First-principles data

Formula & Symmetry & Case & Method & Remark & Zr-rich equilibrium activation enthalpy of diffusion via V_Zr, with its most stable site as the zero of energy [eV] & Q (V_N mechanism, equilibrium, Zr-rich, from the most stable site) [eV] & Q (V_Zr mechanism, equilibrium, N-rich, from the most stable site) [eV] & N-rich equilibrium activation enthalpy of diffusion via V_N, with its most stable site as the zero of energy [eV] \\
\hline
ZrN & Fm-3m & dissolved Cu, rich limits set by the pure elements or spontaneous vacancies, ignoring other compounds & optB86b-vdW on r2SCAN geometries & the same calculation in r2SCAN missed its lab check & 7.31 & 3.00 & 2.89 & 9.86 \\